First-principles data

compound & case & method & remark & result \\
\hline
clean Rh(111) & band of the symmetric C-H stretch of CH3 bonded to Al and Rh (one mode per cell) at the reacting site before the step Cl* + AlMe2* → AlMe2Cl (earlier: AlMe2Cl monomer dissociates at its bond to Cl), cell area 1.0 nm² & r²SCAN+rVV10 & not checked against measurements & infrared intensity (per cell, field normal to the surface) 2.7 km/mol \\
amorphous In-Ga-Zn-O (In:Ga:Zn = 2:1:2) & O atom (neighbours Ga at 1.85 Å (which has 4 O), Ga at 1.85 Å (4 O), In at 2.31 Å (5 O); 2.44 Å from the defect) at an O vacancy (charge 0; the missing O was bonded to 2 In and 2 Ga; nearest metals In at 1.9 Å, Ga at 2.1 Å, Ga at 2.2 Å, In at 2.4 Å and Zn at 2.9 Å) & LAK with a full core hole on r²SCAN geometries & such values missed their lab check; a learned potential made the glass; it may ionize in a larger cell & shift of the onset of the O K-edge absorption (relative to the same atom without the defect) -0.16 eV; shift of the centroid of the O K-edge absorption (relative to the same atom without the defect) -0.12 eV \\